Simulation summary

Compound & Symmetry & Case & Functional & Modulus of elasticity in shear [GPa] & E [GPa] \\
\hline
Sn$_4$CoMn & P4/nbm & - & DFT-r2SCAN & 42.3 & 105 \\
vacancy-ordered double perovskite cesium hexabromoplatinate(IV) & - & - & r²SCAN+rVV10 & 8.9 & 22 \\
BeWB & P4/nmm & - & DFT-r2SCAN & 213 & 507 \\
copper monobromide-IV & P4/nmm & - & r²SCAN+rVV10 & 11 & 28 \\
In$_5$CoGd & P4/mmm & - & DFT-r2SCAN & 41.1 & 104 \\
Yb$_3$SbN & Pm$\bar{3}$m & - & DFT-r2SCAN & 55.9 & 134 \\
VCr2Os2 & I4/mmm & - & DFT-PBE & 118 & 311 \\
KBi2CuS4 & Cmc21 & - & r²SCAN+rVV10 & 23 & 57 \\
AlMnSi & I4mm & - & DFT-r2SCAN & 154 & 363 \\
CrAl$_3$O$_6$ & P$\bar{1}$ & - & r²SCAN+U & 150.4 & 376 \\
NdFe2SiC & Cmcm & no spin & DFT-PBE & 89 & 225 \\
ordered Ba$_{0.5}$Ca$_{0.5}$ReN$_2$ & P4/mmm & - & DFT-r2SCAN & 95.2 & 234 \\
Rh$_2$BaGe$_2$ & I4/mmm & - & DFT-r2SCAN & 43 & 108 \\
ZnCu$_2$Ni & P4/mmm & - & DFT-PBE & 62 & 164 \\
pyrargyrite silver orthothioantimonite & - & - & DFT-r2SCAN & 7 & 19 \\
YAg3 & I4/mmm & - & DFT-r2SCAN & 21 & 59 \\
Li2PtP & P63/mmc & - & DFT-r2SCAN & 34 & 88 \\
BiOsSe & P21/c & - & r²SCAN+rVV10 & 85 & 211 \\
Tl$_2$GeB$_2$O$_6$ & R$\bar{3}$ & - & r²SCAN+rVV10 & 32 & 74 \\
B$_{2}$IrOsY & F222 & - & DFT-PBE & 52 & 144 \\
ScZr2P3 & P-3m1 & - & DFT-r2SCAN & 81 & 200 \\
NdTcB2O8 & P-1 & - & r²SCAN+rVV10 & 20 & 48 \\
CsAgO & I4/mmm & - & r²SCAN+rVV10 & 10 & 26 \\
PtBe & P213 & - & DFT-r2SCAN & 75.1 & 201 \\
YLiGe & P$\bar{6}$2m & - & DFT-PBE & 47 & 112 \\
CoFeCrSi & F$\bar{4}$3m & - & DFT-r2SCAN & 95 & 252 \\
B2 ScZn & Pm-3m & - & DFT-r2SCAN & 50 & 126 \\
AgNaSe & Fddd & NSP calculation & r²SCAN+rVV10 & 6 & 16 \\
Ti$_2$CO & R$\bar{3}$m & - & DFT-PBE & 132 & 330 \\
PdTiGe & P$\bar{6}$2m & - & DFT-r2SCAN & 66 & 174 \\
PtCo$_2$O$_5$ & C2/c & - & r²SCAN+U & 79 & 210 \\
NiGd$_2$Sb$_2$ & P6$_3$mc & - & DFT-r2SCAN & 41 & 104 \\